DFT results

Cr4Re (I4/m) was studied in DFT (r2SCAN), where its shear modulus equals 127 GPa and its Young's modulus equals 306 GPa. Ni2CoTi3(PO4)6 (R3) was studied in r²SCAN+U, where its shear modulus equals 62 GPa and its Young's modulus equals 161 GPa. Within DFT (r2SCAN), AlPt$_{2}$Pa (P6$_{3}$/mmc, #194) is found to have a shear modulus of 60 GPa and a Young's modulus of 162 GPa. Within DFT (r2SCAN), SiBr3F (Pnma) is found to have a shear modulus of 2 GPa and a Young's modulus of 5 GPa. Within r²SCAN+rVV10, NiFe$_{3}$As$_{4}$ (Pm, #6) is found to have a shear modulus of 81 GPa and a Young's modulus of 195 GPa. Within r²SCAN+U, CoLi$_{4}$SbO$_{6}$ (C2, #5) is found to have a shear modulus of 76 GPa and a Young's modulus of 187 GPa. Within DFT (r2SCAN), elpasolite-type N$_{2}$H$_{8}$NaAlF$_{6}$ is found to have a shear modulus of 18 GPa and a Young's modulus of 49 GPa. Within DFT (r2SCAN), Zr$_{3}$Se (P4$_{2}$/n, #86) is found to have a shear modulus of 54 GPa and a Young's modulus of 140 GPa.